compound, symmetry, case, method, remark, result
ScInGa2O6, R3, "-3.6% uniaxial strain along [1-100], other dimensions held", PBE, doubtful, harmonic average of the effective mass of holes over crystal directions 1.803 m_0
LaLuTa2O8, "C2, #5", (100) in-plane biaxial strain of -3.6%, PBEsol, doubtful, harmonic average of the effective mass of holes over crystal directions 1.978 m_0
SrPbZrTiO6, Pmm2, +1.5% uniaxial strain along [001], SCAN, -, harmonic average of the effective mass of holes over crystal directions 0.577 m_0
Al7InN4P4, "Cm, #8", -, PBE, doubtful, harmonic average of the effective mass of holes over crystal directions 0.446 m_0
Sr3HfSn2O9, "P4/mmm, #123", -, PBEsol, -, harmonic average of the effective mass of holes over crystal directions 1.698 m_0
Te6O11Br2, "Cmcm, #63", +4.5% shear deformation between [001] and [010], PBE, -, harmonic average of the effective mass of holes over crystal directions 1.279 m_0; energy relative to the unstrained structure 1.791 meV per atom; τ_shear 0.706 GPa
high-temperature LaBO3, -, -1% [001] uniaxial strain, PBE, -, harmonic average of the effective mass of holes over crystal directions 1.428 m_0; energy relative to the unstrained structure 0.386 meV per atom; σ_uniaxial (tensile > 0) -0.729 GPa
ScYAl2N4, "P4/mmm, #123", -, LDA, -, harmonic average of the effective mass of holes over crystal directions 0.262 m_0